DFT results

Mn5NiRhPd (Immm) | r2SCAN | largest atomic moment: 3.90 μB | magnetisation: 1.42 T | size of the spin polarisation at Fermi level: 12 % | lead of parallel spins over the best other order: -70 meV per magnetic atom
RbBaFe4P4 (P4/mmm), double counting: fixed, kelvin: 600 | PBEsol+DMFT at 600 K with a fixed double counting | magnetic ions' share of the states at the poorer edge of the gap by DMFT, taken as 0 if there is no gap or a wide band sets it: 0.0 %
NaBaYF6 (P-62c) | r2SCAN | density: 4.82 g/cm³ | energy above competing phases: 38 meV/atom | cohesive energy: 5.43 eV/atom
BaAu2SnS5 (C2221) | r2SCAN | density: 6.04 g/cm³ | energy above competing phases: 44 meV/atom | cohesive energy: 3.75 eV/atom